Simulation summary

When the reaction O-H* + MoCl5 → O-MoCl4* + HCl at a full inhibitor layer of trimethoxy(phenyl)silane (bound by SiPh(OMe)3 + H* → SiC8H11O2* + CH4O; 2.1 per nm²) on amorphous SiO2 with 4.1 OH/nm² (supercell area of 1.45 nm²) is calculated with r²SCAN+rVV10 (remark: an unconfirmed saddle; one patch of a glass that a learned potential made; the slab has a lower form), the dTS(H–Cl), reacting atoms is 1.33 Å, the dTS(Mo–O), reacting atoms is 1.88 Å, the minimum reacting O-H separation at the transition state among 3 is 0.96 Å, the longest of the 3 reacting O–H distances at the transition state is 1.97 Å and the dTS(Mo–Cl), reacting atoms is 2.74 Å. When the reaction O-H* + WCl5 → O-WCl4* + HCl at a full inhibitor layer of acetic acid (bound by AcOH + OH* → C2H3O2* + H2O; 5.4 per nm²) on amorphous Al2O3 with 7.2 OH/nm² (supercell area of 1.11 nm²) is calculated with r²SCAN+rVV10 (remark: a surface atom is drawn up, over an unknown barrier; an unconfirmed saddle; one patch of a glass that a learned potential made; other bonds change too; the reference layer relaxed to a lower form; the slab has a lower form), the dTS(H–Cl), reacting atoms is 1.45 Å, the dTS(W–O), reacting atoms is 1.86 Å, the dTS(O–H), reacting atoms is 1.35 Å and the dTS(W–Cl), reacting atoms is 2.76 Å. When the reaction [C5H5N]H* + HfCl4 → [C5H5N]HfCl3* + HCl at a full inhibitor layer of pyridine (bound by pyridine + H* → C5H6N*; 1.4 per nm²), less one molecule per cell, on amorphous TiO2 with 4.1 OH per nm² (1.46 nm² cell) is calculated with r²SCAN+rVV10 (remark: one patch of a glass that a learned potential made), the dTS(H–Cl), reacting atoms is 1.36 Å, the dTS(Hf–N), reacting atoms is 2.56 Å, the dTS(N–H), reacting atoms is 1.65 Å and the dTS(Hf–Cl), reacting atoms is 2.80 Å. When the reaction O-H* + HfCl4 → O-HfCl3* + HCl at a full inhibitor layer of acetic acid (bound by AcOH + OH* → C2H3O2* + H2O; 3.9 per nm²), less one molecule per cell, on amorphous Ta2O5 with 4.7 OH/nm² (supercell area of 1.27 nm²) is calculated with r²SCAN+rVV10 (remark: one patch of a glass that a learned potential made; the slab has a lower form), the dTS(H–Cl), reacting atoms is 1.39 Å, the dTS(Hf–O), reacting atoms is 2.07 Å, the dTS(O–H), reacting atoms is 1.49 Å and the dTS(Hf–Cl), reacting atoms is 2.88 Å. We ran r²SCAN+rVV10 on the reaction O-H* + MoCl5 → O-MoCl4* + HCl at a full inhibitor layer of acetylacetone (enol) (bound by Hacac + OH* → C5H7O2* + H2O; 3.0 per nm²) on hydroxylated m-ZrO2(-111) surface (4.5 bridging OH/nm²) (supercell area of 1.33 nm²) (remark: an unconfirmed saddle) and found that its dTS(H–Cl), reacting atoms is 1.41 Å, its dTS(Mo–O), reacting atoms is 1.81 Å, its dTS(O–H), reacting atoms is 1.39 Å and its dTS(Mo–Cl), reacting atoms is 2.64 Å.